Calculated properties

We ran r²SCAN on HSE06 geometries on fluorine incorporated on the oxygen sublattice paired with a vacant oxygen site in low quartz (SiO₂) (charge 0, spin 1/2, about C1 symmetry, nucleus: O with 2 Si at 1.62 to 1.65 Å, 1.65 Å from the atom with the most spin, the higher in isotropic coupling's size of 2 such) (remark: in a test radical the isotropic part was over 25% off the all-electron value) and found that its isotropic ¹⁷O hyperfine coupling a is -16.2 MHz and its axial ¹⁷O hyperfine coupling b (A∥ = a + 2b) is -9.48 MHz. When a vacancy of Hf in HfSiO4 (I41/amd) (charge -3, spin 1/2, about Cs symmetry, nucleus: O with 1 Si at 1.63 Å and 2 Hf at 2.11 to 2.31 Å, 2.84 Å from the atom with the most spin, mean of 2 alike) is calculated with HSE06 (remark: this charge is never the stable one), the isotropic ¹⁷O hyperfine coupling a is -4.02 MHz, the axial ¹⁷O hyperfine coupling b (A∥ = a + 2b) is -3.70 MHz, the quadrupole coupling eQVzz/h of ¹⁷O is 3.05 MHz, the field-gradient asymmetry η is 0.89, the net spin on the atom (in its Voronoi cell) is 0.019 electrons and the net s spin on the atom (in its PAW sphere) is 0.001 electrons. We ran r²SCAN on HSE06 geometries on titanium incorporated on the gallium sublattice paired with a vacant gallium site in monoclinic Ga₂O₃ (charge 0, spin 1, on the Ga site with 4 O at a mean 1.84 Å and the Ga site with 4 O at a mean 1.84 Å, about C2h symmetry, nucleus: O with 4 Ga at 1.88 to 2.10 Å, 2.74 Å from the atom with the most spin, mean of 4 alike) (remark: in a test radical the isotropic part was over 25% off the all-electron value) and found that its isotropic ¹⁷O hyperfine coupling a is -2.61 MHz and its axial ¹⁷O hyperfine coupling b (A∥ = a + 2b) is -2.94 MHz. When Sn on Zn's site in wurtzite ZnO (P63mc) (charge +1, spin 1/2, about C3v symmetry, nucleus: O with 4 Zn at 1.97 to 2.02 Å, 3.17 Å from the atom with the most spin) is calculated with PBEsol on HSE06 geometries (remark: probably depends on the cell's size), the isotropic ¹⁷O hyperfine coupling a is -23.5 MHz, the axial ¹⁷O hyperfine coupling b (A∥ = a + 2b) is -1.26 MHz, the quadrupole coupling eQVzz/h of ¹⁷O is 0.21 MHz and the net spin on the atom (in its Voronoi cell) is 0.015 electrons. When tin incorporated on the hafnium sublattice paired with a vacant oxygen site in m-HfO₂ (charge -1, spin 1/2, on the O site with 3 Hf at a mean 2.08 Å, about C1 symmetry, nucleus: O with 3 Hf at 2.07 to 2.15 Å, 2.89 Å from the atom with the most spin) is calculated with DD-PBE0 on HSE06 geometries, the isotropic ¹⁷O hyperfine coupling a is -22.7 MHz, the axial ¹⁷O hyperfine coupling b (A∥ = a + 2b) is -2.63 MHz, the quadrupole coupling eQVzz/h of ¹⁷O is 0.82 MHz and the net spin on the atom (in its Voronoi cell) is 0.035 electrons. When magnesium incorporated on the zinc sublattice paired with a zinc antisite on the gallium site in ZnGaInO₄ (P2/m, no. 10) (Ga and Zn ordered in rows, charge 0, spin 1/2, about C1 symmetry, nucleus: O with 3 Zn at 1.98 to 1.99 Å and 1 Ga at 2.00 Å, 2.63 Å from the atom with the most spin) is calculated with r²SCAN on HSE06 geometries (remark: in a test radical the isotropic part was over 25% off the all-electron value), the isotropic ¹⁷O hyperfine coupling a is -10.0 MHz and the axial ¹⁷O hyperfine coupling b (A∥ = a + 2b) is -14.8 MHz. When lanthanum incorporated on the zirconium sublattice in ZrHfO₄ (Pc, no. 7) (polar orthorhombic phase, Hf and Zr in alternate (001) planes, charge 0, spin 1/2, about C1 symmetry, nucleus: O with 2 Zr at 2.03 to 2.18 Å and 1 Hf at 2.13 Å, 4.56 Å from the atom with the most spin) is calculated with r²SCAN on HSE06 geometries (remark: a lower, rearranged state exists; in a test radical the isotropic part was over 25% off the all-electron value), the isotropic ¹⁷O hyperfine coupling a is -3.65 MHz and the axial ¹⁷O hyperfine coupling b (A∥ = a + 2b) is -3.98 MHz. We ran r²SCAN on HSE06 geometries on magnesium incorporated on the indium sublattice paired with a vacant oxygen site in bixbyite In₂O₃ (charge +2, spin 1/2, on the In site with 6 O at a mean 2.19 Å, about C1 symmetry, nucleus: O with 1 Mg at 2.03 Å and 3 In at 2.19 to 2.36 Å, 2.44 Å from the atom with the most spin) (remark: in a test radical the isotropic part was over 25% off the all-electron value) and found that its isotropic ¹⁷O hyperfine coupling a is -56.7 MHz and its axial ¹⁷O hyperfine coupling b (A∥ = a + 2b) is -50.9 MHz. We ran PBEsol on HSE06 geometries on carbon incorporated on the oxygen sublattice in α-Al₂O₃ (charge 0, spin 1, about C2 symmetry, nucleus: O with 4 Al at 1.85 to 2.06 Å, 2.6 Å from the atom with the most spin, mean of 2 alike) and found that its isotropic ¹⁷O hyperfine coupling a is -13.2 MHz, its axial ¹⁷O hyperfine coupling b (A∥ = a + 2b) is -5.04 MHz, its quadrupole coupling eQVzz/h of ¹⁷O is 2.26 MHz and its net spin on the atom (in its Voronoi cell) is 0.062 electrons. We ran DD-PBE0 on HSE06 geometries on oxygen incorporated on the nitrogen sublattice paired with a vacant gallium site in hexagonal GaN (charge -1, spin 1/2, about C1 symmetry, nucleus: O with 3 Ga at 1.89 to 1.90 Å, part of the defect, 3.63 Å from the atom with the most spin) and found that its isotropic ¹⁷O hyperfine coupling a is 0.57 MHz, its axial ¹⁷O hyperfine coupling b (A∥ = a + 2b) is -0.37 MHz, its quadrupole coupling eQVzz/h of ¹⁷O is 5.99 MHz and its net spin on the atom (in its Voronoi cell) is 0.001 electrons. When nitrogen incorporated on the oxygen sublattice paired with a hydrogen interstitial defect in anatase TiO₂ (I4₁/amd, no. 141) (charge +1, spin 1/2, about Cs symmetry, nucleus: O with 3 Ti at 1.92 to 1.99 Å, 2.61 Å from the atom with the most spin, mean of 2 alike) is calculated with HSE06 (remark: this charge is never the stable one), the isotropic ¹⁷O hyperfine coupling a is -1.46 MHz, the axial ¹⁷O hyperfine coupling b (A∥ = a + 2b) is -1.86 MHz, the quadrupole coupling eQVzz/h of ¹⁷O is -1.29 MHz, the field-gradient asymmetry η is 0.65, the net spin on the atom (in its Voronoi cell) is 0.009 electrons and the net p spin on the atom (in its PAW sphere) is 0.008 electrons. We ran HSE06 on boron incorporated on the magnesium sublattice in MgO (Fm3̄m, no. 225) (charge 0, spin 1/2, about C3v symmetry, nucleus: O with 6 Mg at 2.09 to 2.12 Å, 2.99 Å from the atom with the most spin) and found that its isotropic ¹⁷O hyperfine coupling a is -7.49 MHz, its axial ¹⁷O hyperfine coupling b (A∥ = a + 2b) is -0.35 MHz, its quadrupole coupling eQVzz/h of ¹⁷O is 0.48 MHz, its field-gradient asymmetry η is 0.00, its net spin on the atom (in its Voronoi cell) is 0.002 electrons and its net s spin on the atom (in its PAW sphere) is 0.001 electrons.